Calculated properties

GaAgSc in P31m, No. 157
functional: r2SCAN meta-GGA
electronic DOS in a window of about ±0.4 eV centered on the Fermi energy: 0.449 states/eV per atom

Sn$_3$In$_3$Se$_8$ in R$\bar{3}$m, No. 166, neutral Sn-on-Se antisite (next to 2 In and 2 Sn), 28-atom cell
functional: r2SCAN meta-GGA
electronic DOS in a window of about ±0.4 eV centered on the Fermi energy: 0.171 states/eV per atom

BaRh2In5 in Immm
functional: r²SCAN+SOC
electronic DOS in a window of about ±0.2 eV centered on the Fermi energy: 0.488 states/eV per atom

ScCsS$_2$ in R3m, No. 160, substitutional P impurity at the S site (site 2 of 2), 1 in 14
functional: RS-DDH
calculated energy separation between the highest filled and lowest empty states: 1.342 eV
total spin moment per cell: 1 μ_B
maximum site-projected spin moment: 0.300 μ_B

Cs2HfF4Cl2 in C2/m
functional: HSE06 hybrid DFT
calculated largest gap near E$_F$: 7.307 eV
calculated energy separation between the highest filled and lowest empty states: 7.307 eV

(100) SnZn$_2$GeAs$_4$ surface in I$\bar{4}$, No. 82, 14.4 Å film
functional: BEEF-vdW
remark: doubtful: it includes the strain energy of another functional's geometry
surface energy γ: 0.7 J m⁻²

PbFe$_3$Ba$_4$O$_{12}$ in Im$\bar{3}$m, No. 229
functional: r2SCAN meta-GGA
remark: doubtful
spin polarisation of the electronic states near the Fermi level: 68.52 %

Sn$_2$Si$_5$Ge$_7$ in I$\bar{4}$m2, No. 119, substitutional Al impurity at the Sn site, 1 in 4
functional: r2SCAN meta-GGA
cell parameter a: 3.984 Å
c-axis length: 40.42 Å
average distance from the dopant site to its 4 nearest neighbors: 2.484 Å
relative change in volume per atom: -1.426 %

(10$\bar{1}$0) CuZr$_6$Te$_2$ surface in P$\bar{6}$2m, No. 189, 13.1 Å film
functional: HSE06 hybrid DFT
calculated energy band gap: 0.0 eV

Sr5CaZn6 in Cmmm
functional: PET-MAD-S 1.6 (machine-learned potential)
polycrystalline shear modulus in the Voigt-Reuss-Hill approximation: 19.69 GPa
VRH Young's modulus: 48.37 GPa
Poisson's ratio (Voigt–Reuss–Hill average): 0.228
polycrystalline longitudinal sound velocity: 3.630 km s⁻¹
S-wave velocity of the polycrystalline material: 2.154 km s⁻¹
Θ$_D$ (elastic): 232.8 K

(001) pyrite-type PdN$_2$ surface, 9.7 Å film
functional: DFT (PBEsol)
remark: doubtful: the cells may differ in a second way, such as a distortion that only some of them made, so their differences needn't come from the stated change
surface energy γ: -0.6 J m⁻²

Sn4Si4C5Ge3 in P1
functional: DFT-LDA
electronic DOS in a window of about ±0.4 eV centered on the Fermi energy: 0.094 states/eV per atom

Co2PdSi2 in P4/mbm, (100) surface, 6.6 Å film
functional: DFT (PBEsol)
workfunction: 4.9 eV

Sn$_2$Sr$_6$O in P2$_1$/c, No. 14, neutral Sr vacancy (site 3 of 3), 36-atom cell, from the pure elements
functional: DFT (PBEsol)
ΔE$_f$: 0.9 eV

Sn$_2$TaS$_4$Se$_2$ in C2/m, No. 12
functional: rVV10
volume per atom: 24 Å^3/atom

WHf$_2$Si$_3$C$_6$ in P3m1, No. 156, substitutional Ga impurity at the Si site (site 2 of 3), 1 in 9
functional: r2SCAN meta-GGA
cell parameter a: 3.288 Å
c-axis length: 16.28 Å
average distance from the dopant site to its 4 nearest neighbors: 2.113 Å
relative change in volume per atom: 1.061 %